Compound	Space group	Theory	Computed widest band gap in the vicinity of the Fermi level [eV]	Computed energy of the lowest unoccupied state relative to the highest occupied state [eV]
SrCaU2O8	P2/m	PBEsol+SOC	1.907	1.907